{"formula": "InGaZnO4 (amorphous, low density, 5.24 g/cm³)", "case": "Zn atom (bonded to 4 O; 2.37 Å from the defect) at interstitial H (charge -1; as H on metal; nearest metals Ga at 1.6 Å, Zn at 2.4 Å, Zn at 2.4 Å, Zn at 2.8 Å and In at 3.0 Å)", "xc": "r2SCAN", "remark": "such values missed their lab check; a learned potential made the glass; usually not the lowest form at this charge", "quadrupole coupling C_Q of ⁶⁷Zn [MHz]": -24.3, "field-gradient asymmetry η": 0.41}